Calculated properties

[rev-vdW-DF2] α-cristobalite SiO2(101) with a single-silanol density of 4.9 nm⁻², band of the rock of CH3 bonded to N (mixed with the N-C stretch of CH3 bonded to N; antisymmetric deformation of CH3 bonded to N; the highest in wavenumber of 3 such; one mode per cell) at the reacting site after the step O-Hf(C5H5)(NMe2)2* → O-HfH(C5H5)(NMe2)* + MeN=CH2 (earlier: HfCp(NMe2)3 binds at O-H and loses NMe2 as HNMe2), 1.6 nm² cell (remark: not checked against measurements; the product may have lower forms): infrared intensity (per cell, field normal to the surface) = 7.4 km/mol